Calculated properties

Crystal	Space group	Functional	Remark	Magnetization M [μB per atom]
Pb13 S14 Tc1	R-3, No. 148	r2SCAN+rVV10	the magnetic order is undecided	0.1